Relaxed structures from a DFT study of these cases:
- the reaction Ni* + Cl* + HBr(g) → NiBr* + HCl(g) at the added Ni atom (originally bonded to 4 Cl) on NiCl2(10-14) with one added NiCl2 unit
- the reaction NiBr* + Cl* → NiClBr(g) at the added Ni atom (originally bonded to 4 Cl) on NiCl2(10-14) with one added NiCl2 unit
- the reaction Ni* + 2 Cl* → NiCl2(g) at the added Ni atom (originally bonded to 4 Cl) on NiCl2(10-14) with one added NiCl2 unit
- the reaction Ni* + 2 Cl* + HBr(g) → NiClBr(g) + HCl(g) at the added Ni atom (originally bonded to 4 Cl) on NiCl2(10-14) with one added NiCl2 unit
- the etch reaction NiCl2(s) + HBr(g) → NiClBr(g) + HCl(g) of bulk NiCl2 (R-3m)
- the added Ni atom (originally bonded to 4 Cl) carrying 1 Br (the surface has 1 Cl fewer) on NiCl2(10-14) with one added NiCl2 unit

They can include metastable forms and reference structures, such as a clean host or a free molecule. Learned potentials proposed many of the starting structures, and made any amorphous part.

A slab (BrCl49Ni25, net moment 50 μB), relaxed in r2SCAN+rVV10 with the first 18 atoms held:
75
Lattice="12.4831 0 0 -4.6805 11.5724 0 0 0 30" pbc="T T F"
Cl 9.55 1.821 6
Cl 6.689 3.749 6
Cl 3.828 5.678 6
Cl 0.968 7.607 6
Cl -1.893 9.536 6
Cl 7.73 11.464 6
Cl 4.924 1.132 6.312
Cl 2.064 3.06 6.312
Cl -0.797 4.989 6.312
Cl 8.825 6.918 6.312
Cl 5.965 8.847 6.312
Cl 3.104 10.775 6.312
Ni 7.295 1.563 6.384
Ni 4.435 3.492 6.384
Ni 1.574 5.42 6.384
Ni -1.287 7.349 6.384
Ni 8.336 9.278 6.384
Ni 5.475 11.207 6.384
Ni 4.865 1.041 8.716
Cl 7.224 1.454 8.702
Ni 2.005 2.974 8.72
Cl 4.365 3.383 8.7
Ni -0.853 4.906 8.729
Cl 1.505 5.315 8.701
Ni 8.767 6.831 8.72
Cl -1.358 7.245 8.701
Ni 5.903 8.758 8.716
Cl 8.262 9.172 8.7
Ni 3.043 10.684 8.715
Cl 5.401 11.1 8.703
Cl 2.512 0.643 8.756
Cl -0.345 2.579 8.77
Cl 9.282 4.504 8.769
Cl 6.417 6.427 8.756
Cl 3.554 8.353 8.751
Cl 0.69 10.284 8.751
Ni 2.474 0.579 11.145
Cl 4.819 0.975 11.103
Cl 1.976 2.909 11.108
Cl -0.889 4.855 11.126
Ni 6.371 6.369 11.146
Cl 8.718 6.778 11.108
Ni 3.505 8.284 11.142
Cl 5.858 8.691 11.103
Ni 0.645 10.214 11.142
Cl 2.994 10.613 11.099
Cl 0.116 0.169 11.188
Cl 9.763 2.136 11.241
Ni -0.376 2.522 11.164
Cl 6.874 4.028 11.187
Ni 9.24 4.452 11.163
Cl 4.017 5.944 11.176
Cl 1.148 7.876 11.181
Cl -1.716 9.811 11.177
Ni 0.081 0.084 13.509
Ni 6.809 3.965 13.509
Ni 3.949 5.866 13.5
Ni 1.096 7.798 13.511
Cl 3.466 8.218 13.539
Ni -1.765 9.718 13.5
Cl 0.597 10.152 13.539
Cl 2.437 0.506 13.559
Cl -0.367 2.413 13.565
Cl 9.136 4.421 13.563
Cl 6.317 6.307 13.56
Cl 7.371 1.629 13.684
Ni 9.759 2.131 13.655
Cl 5.507 11.303 13.684
Cl 4.582 3.678 13.91
Cl 1.702 5.606 13.889
Cl -1.162 7.538 13.889
Cl 8.452 9.484 13.91
Ni 8.487 0.247 15.306
Br 9.73 2.09 16.148
Cl 2.818 10.348 16.439

A slab (BrCl49Ni25, net moment 50 μB), relaxed in r2SCAN+rVV10 with the first 18 atoms held:
75
Lattice="12.4831 0 0 -4.6805 11.5724 0 0 0 30" pbc="T T F"
Cl 9.55 1.821 6
Cl 6.689 3.749 6
Cl 3.828 5.678 6
Cl 0.968 7.607 6
Cl -1.893 9.536 6
Cl 7.73 11.464 6
Cl 4.924 1.132 6.312
Cl 2.064 3.06 6.312
Cl -0.797 4.989 6.312
Cl 8.825 6.918 6.312
Cl 5.965 8.847 6.312
Cl 3.104 10.775 6.312
Ni 7.295 1.563 6.384
Ni 4.435 3.492 6.384
Ni 1.574 5.42 6.384
Ni -1.287 7.349 6.384
Ni 8.336 9.278 6.384
Ni 5.475 11.207 6.384
Cl 2.516 0.641 8.746
Ni 4.867 1.044 8.715
Cl 7.224 1.456 8.701
Ni 1.999 2.971 8.718
Cl 4.36 3.383 8.7
Ni -0.858 4.901 8.731
Cl 1.5 5.312 8.702
Ni 8.767 6.827 8.724
Cl -1.359 7.241 8.703
Cl 3.555 8.358 8.749
Ni 5.906 8.76 8.716
Cl 8.265 9.169 8.7
Ni 3.046 10.688 8.715
Cl 5.403 11.102 8.702
Cl -0.353 2.574 8.765
Cl 9.28 4.502 8.773
Cl 6.417 6.433 8.754
Cl 0.694 10.287 8.751
Ni 2.482 0.578 11.131
Cl 4.823 0.977 11.102
Cl 1.961 2.899 11.106
Cl -0.897 4.836 11.13
Ni 6.369 6.368 11.147
Cl 8.72 6.772 11.115
Ni 3.505 8.289 11.138
Cl 5.858 8.694 11.105
Ni 0.654 10.222 11.14
Cl 3 10.619 11.102
Cl 0.123 0.152 11.151
Cl 9.738 2.112 11.241
Ni -0.397 2.503 11.16
Cl 6.87 4.042 11.154
Ni 9.232 4.439 11.175
Cl 4.01 5.955 11.164
Cl 1.146 7.882 11.162
Cl -1.703 9.808 11.169
Ni 0.105 0.053 13.459
Cl 2.444 0.497 13.546
Ni 6.781 3.922 13.467
Ni 3.938 5.854 13.486
Ni 1.084 7.775 13.482
Cl 3.447 8.215 13.545
Ni -1.753 9.707 13.49
Cl -0.411 2.362 13.557
Cl 9.143 4.383 13.582
Cl 6.3 6.288 13.556
Cl 0.605 10.139 13.553
Cl 7.342 1.714 13.719
Ni 9.654 2.045 13.653
Cl 5.558 11.242 13.658
Cl 4.53 3.666 13.856
Cl 1.684 5.593 13.866
Cl -1.169 7.522 13.872
Cl 8.472 9.464 13.904
Ni 5.193 11.275 15.912
Cl 9.806 1.87 16.04
Br 5.398 9.266 16.804

A slab (BrCl49Ni25, net moment 50 μB), relaxed in r2SCAN+rVV10 with the first 18 atoms held:
75
Lattice="12.4831 0 0 -4.6805 11.5724 0 0 0 30" pbc="T T F"
Cl 9.55 1.821 6
Cl 6.689 3.749 6
Cl 3.828 5.678 6
Cl 0.968 7.607 6
Cl -1.893 9.536 6
Cl 7.73 11.464 6
Cl 4.924 1.132 6.312
Cl 2.064 3.06 6.312
Cl -0.797 4.989 6.312
Cl 8.825 6.918 6.312
Cl 5.965 8.847 6.312
Cl 3.104 10.775 6.312
Ni 7.295 1.563 6.384
Ni 4.435 3.492 6.384
Ni 1.574 5.42 6.384
Ni -1.287 7.349 6.384
Ni 8.336 9.278 6.384
Ni 5.475 11.207 6.384
Cl 2.522 0.645 8.74
Ni 4.873 1.052 8.711
Cl 7.231 1.466 8.703
Ni 2.002 2.973 8.712
Cl 4.365 3.388 8.701
Ni -0.868 4.896 8.729
Cl 1.495 5.312 8.701
Ni 8.764 6.818 8.727
Cl -1.362 7.235 8.703
Cl 3.553 8.37 8.739
Ni 5.907 8.758 8.712
Cl 8.264 9.165 8.701
Cl 0.698 10.294 8.741
Ni 3.049 10.698 8.71
Cl 5.407 11.102 8.702
Cl -0.355 2.571 8.761
Cl 9.268 4.487 8.792
Cl 6.415 6.422 8.758
Cl 0.14 0.161 11.127
Ni 2.483 0.577 11.126
Cl 4.83 0.978 11.103
Cl 1.971 2.905 11.094
Cl -0.9 4.829 11.123
Cl 3.998 5.976 11.127
Ni 6.364 6.369 11.148
Cl 8.714 6.764 11.12
Cl 1.147 7.885 11.143
Ni 3.505 8.305 11.125
Cl 5.854 8.702 11.094
Cl -1.7 9.805 11.143
Ni 0.65 10.221 11.124
Cl 2.996 10.63 11.101
Ni -0.384 2.501 11.152
Ni 9.225 4.426 11.204
Cl 9.741 2.097 11.28
Cl 6.872 4.031 11.277
Ni 0.076 0.026 13.435
Ni 3.896 5.867 13.436
Cl 2.437 0.468 13.54
Cl -0.341 2.401 13.546
Cl 6.255 6.368 13.543
Ni 1.064 7.773 13.458
Cl 3.423 8.221 13.54
Ni -1.775 9.688 13.457
Cl 0.593 10.132 13.543
Cl 9.176 4.361 13.6
Ni 9.812 2.003 13.676
Cl 4.472 3.672 13.71
Ni 6.762 4.058 13.672
Cl 5.627 11.304 13.7
Cl 1.654 5.589 13.837
Cl 8.463 9.416 13.84
Cl 7.352 1.663 13.922
Cl -1.18 7.506 13.851
Ni 7.805 2.259 16.033
Cl 9.931 2.029 16.118
Br 6.727 4.231 16.307

A slab (BrCl49Ni25, net moment 50 μB), relaxed in r2SCAN+rVV10 with the first 18 atoms held:
75
Lattice="12.4831 0 0 -4.6805 11.5724 0 0 0 30" pbc="T T F"
Cl 9.55 1.821 6
Cl 6.689 3.749 6
Cl 3.828 5.678 6
Cl 0.968 7.607 6
Cl -1.893 9.536 6
Cl 7.73 11.464 6
Cl 4.924 1.132 6.312
Cl 2.064 3.06 6.312
Cl -0.797 4.989 6.312
Cl 8.825 6.918 6.312
Cl 5.965 8.847 6.312
Cl 3.104 10.775 6.312
Ni 7.295 1.563 6.384
Ni 4.435 3.492 6.384
Ni 1.574 5.42 6.384
Ni -1.287 7.349 6.384
Ni 8.336 9.278 6.384
Ni 5.475 11.207 6.384
Ni 4.866 1.042 8.714
Cl 7.227 1.455 8.703
Ni 2.005 2.974 8.718
Cl 4.363 3.383 8.7
Ni -0.854 4.907 8.727
Cl 1.505 5.316 8.702
Ni 8.767 6.832 8.718
Cl -1.355 7.247 8.701
Cl 3.554 8.354 8.749
Ni 5.904 8.759 8.716
Cl 8.26 9.173 8.701
Ni 3.042 10.685 8.713
Cl 5.402 11.097 8.703
Cl 2.51 0.643 8.756
Cl -0.344 2.58 8.769
Cl 9.282 4.503 8.767
Cl 6.415 6.429 8.756
Cl 0.691 10.285 8.751
Ni 2.475 0.579 11.145
Cl 4.819 0.977 11.101
Cl 1.975 2.909 11.107
Cl -0.888 4.852 11.122
Ni 6.372 6.368 11.145
Cl 8.718 6.78 11.104
Ni 3.506 8.286 11.14
Cl 5.857 8.693 11.104
Ni 0.643 10.214 11.141
Cl 2.996 10.613 11.096
Cl 0.115 0.169 11.186
Cl 9.762 2.136 11.241
Ni -0.377 2.52 11.164
Cl 6.874 4.027 11.186
Ni 9.239 4.454 11.162
Cl 4.016 5.945 11.174
Cl 1.15 7.874 11.177
Cl -1.716 9.809 11.174
Ni 0.081 0.085 13.509
Ni 6.809 3.962 13.507
Ni 3.949 5.864 13.498
Ni 1.094 7.798 13.508
Cl 3.464 8.217 13.536
Ni -1.765 9.717 13.495
Cl 0.601 10.152 13.536
Cl 2.438 0.504 13.559
Ni 9.761 2.134 13.647
Cl -0.363 2.415 13.564
Cl 9.137 4.425 13.565
Cl 6.314 6.306 13.558
Cl 7.37 1.63 13.698
Cl 5.512 11.305 13.698
Cl 4.579 3.677 13.907
Cl 1.702 5.608 13.884
Cl -1.162 7.536 13.887
Cl 8.452 9.484 13.907
Ni 8.526 0.302 15.349
Cl 9.727 2.083 15.984
Br 2.819 10.333 16.599
